Within r2SCAN meta-GGA, tetragonal BeNaAgSiSe$_4$ (No. 82) (uniaxial strain ∥ [110]: -2.4%) (remark: without LO-TO splitting) is found to have a top optical phonon of 492 cm-1.